Calculated properties

We ran r2SCAN+rVV10 on the band of the bend of SiH bonded to four Si (2 modes per cell) at the reacting site after the step SnH4(g) → SnH3* + H* (at an adatom and the nearest rest atom (bare Si and bare Si)) on clean Si(111)-2×2 with adatoms (computational cell 1.5 nm² in area) (remark: the product may have lower forms) and found that its lowest harmonic normal-mode frequency within the band is 571 cm⁻¹ and its upper end of the band's harmonic frequency range is 577 cm⁻¹.